First-principles data

Formula; Space group; Functional; Remark; Formation energy referenced to the P3m1 phases of YGa2AlN4 and YGa2ScN4 [meV per atom]
Y2Ga4ScAlN8; P3m1, #156; RPBE; doubtful: it includes the strain energy of another functional's geometry; 5.141